Simulation summary

α-cristobalite SiO2(101) with 4.9 single silanols per nm², band of the twist of CH2 bonded to two C (mixed with the wag of CH2 bonded to C and Si; one mode per cell) at the reacting site after the step O-H* + Si(nPr)(OMe)3 → O-Si(nPr)(OMe)2* + MeOH, 1.6 nm² cell
functional: r2SCAN+rVV10
remark: not checked against measurements; the product may have lower forms
infrared intensity (per cell, field normal to the surface): 1.0 km/mol